First-principles data

## O12 Pb5 Sn3 (space group P1), (001)-plane biaxial strain: +1%
MACE-MPA-0 (machine-learned potential) results
atomic volume: 16 Å^3/atom